First-principles data

Q: What does r2SCAN+D3(BJ) give for defect chalcopyrite cadmium gallium telluride (+3.6% biaxial strain parallel to (001))?
A: The calculated energy band gap is 1.53 eV.

Task: estimate the HSE06@PBE result for TaNbO5 (space group Cm).
Answer: calculated energy band gap 3.97 eV

Task: estimate the DFT-PBE result for CdZn3S3Se (space group Cm) (-0.8% biaxial strain parallel to (001)).
Answer: calculated energy band gap 1.45 eV

Q: What does PW91 give for NbMoN2 (space group P-3m1)?
A: The calculated energy band gap is 0.00 eV.